rhombohedral TiTa2NbC4 (R3m) | PET-MAD-S 1.6 (machine-learned potential) | lowest optical phonon at the zone centre (negative if imaginary) 85.22 cm⁻¹